Calculated properties

Rb₂AuAgS₂ (space group No. 12) by optB88-vdW -> mean atomic volume 33.1 Å³ per atom
thortveitite-type Sc2Ge2O7 (space group C2/m) by optB86b-vdW (remark: doubtful: it includes the strain energy of another functional's geometry) -> formation energy -2.73 eV per atom
NaCaLaBr₆ (space group No. 143) by DFT-PBEsol -> computed E_gap 3.25 eV
Rb₂PdSe₂ (space group No. 71) by DFT (r2SCAN) -> mass density 4.876 g/cm3, ⟨dNN⟩ 2.906 Å, cell parameter a 3.807 Å, b 7.666 Å, lattice constant c 10.16 Å, average Se-site bond length (2 nearest neighbors) 2.506 Å
TiPdNiGa (space group No. 216), constrained to the TiPdNiAl lattice by DFT (r2SCAN) (remark: without LO-TO splitting) -> ω_max(Γ) 227 cm-1
MgBe₂Te₃ (space group No. 9) by RS-DDH -> computed E_gap 2.94 eV
In₄PAsSb₂ (space group No. 160) by MACE-MPA-0+D3(BJ) (machine-learned potential) -> bulk elastic modulus 51 GPa
Hf₂Ta₃Pt (space group No. 166) by DFT (r2SCAN) -> mean atomic volume 19.1 Å³ per atom
B2 NiMn, +4.5% [111] uniaxial strain by r²SCAN+SOC -> electronic density of states near the Fermi level (within about 0.2 eV) 0.527 states/eV per atom, largest atomic spin magnetic moment 3.879 Bohr magnetons, largest orbital moment magnitude on any atom 0.048 Bohr magnetons
TlNaAg₂Se₂ (space group No. 164) by PBEsol+D3(BJ) (remark: doubtful: it relaxed to a cell whose proportions differ from the given one's by over 8%) -> computed E_gap 0.00 eV
AuIn (space group No. 141) by DFT (r2SCAN) -> electronic density of states near the Fermi level (within about 0.2 eV) 0.367 states/eV per atom, average band velocity magnitude at EF 11.23 10⁵ m/s
ZrHf₃N₄ (space group No. 139) by DFT (r2SCAN) -> electronic density of states near the Fermi level (within about 0.2 eV) 0.296 states/eV per atom
Al₄PAs₃ (space group No. 38), at p = 6 GPa by PET-OMAD-S (machine-learned potential) -> mean atomic volume 20.7 Å³ per atom
BaCa3O4 (space group Pm-3m) by rigid-ion Morse (force field) (remark: doubtful: the cell and its end members may not have kept one structure) -> excess enthalpy over a mechanical mixture of Fm-3m BaO and Fm-3m CaO 162.1 meV per atom
delta-NbNi₃, +1% [010] uniaxial strain by v2-sregTM -> electronic density of states near the Fermi level (within about 0.2 eV) 0.665 states/eV per atom
stannite Cu2HgGeTe4 (space group I-42m) by DFT (r2SCAN) -> mean atomic volume 28.7 Å³ per atom
MnP-type NiSi, +3% biaxial strain parallel to (001) by PBEsol+DMFT -> long-time d-shell moment in the paramagnet (maximum over sites) 0.027 Bohr magnetons, largest instantaneous d-shell magnetic moment 0.977 Bohr magnetons, quasiparticle mass renormalisation 1.115
InSbF₆ (space group No. 12) by hybrid DFT (HSE06) -> computed E_gap 4.31 eV
InAl3SbAs3 (space group Pm) by MACE-MPA-0 (machine-learned potential) -> minimum optical phonon frequency ω_min at the Γ point (imaginary modes negative) 50.17 cm-1
Ga₂AlPAs₂ (space group No. 156) by DFT (r2SCAN) (remark: without LO-TO splitting) -> ω_max(Γ) 416 cm-1
Sr₂Mg₂SiGe (space group No. 99), -2.25% [110] uniaxial strain by TM -> electronic density of states near the Fermi level (within about 0.2 eV) 0.110 states/eV per atom, E_strain 3.118 meV per atom, σ (uniaxial, tension positive) -2.044 GPa
Co₂HfGa (space group No. 123), +1.5% biaxial strain parallel to (001) by DFT (r2SCAN) (remark: doubtful) -> E_strain 3.292 meV per atom
CsHg₂InSe₄ (space group No. 23) by PET-MAD-S 1.6+D3(BJ) (machine-learned potential) (remark: without LO-TO splitting) -> ω_max(Γ) 243 cm-1
LaY₃Ag₂ (space group No. 123) by MACE-MPA-0 (machine-learned potential) -> mean atomic volume 27.8 Å³ per atom